r2SCAN ΔSCF predicts that a Ga atom (neighbours O at 1.83, 1.84 and 1.85 Å; H at 1.60 Å; nearest metal Ga at 3.10 Å; 1.6 Å from the defect) at an O vacancy holding two H (charge +2; as one H on metal and a hydroxyl; the missing O was bonded to 2 In and 1 Ga; nearest metals Ga at 1.8 Å, In at 2.2 Å, In at 2.4 Å, Ga at 3.4 Å and Zn at 3.5 Å) in amorphous In-Ga-Zn oxide (In:Ga:Zn = 3:1:2) (remark: not checked against measurements; a learned potential made the glass; without the cell's charged background, about 0.2 eV higher per unit of positive charge) has a Ga 2p core-level binding energy shift relative to the Ga average in the defect-free film of 0.49 eV.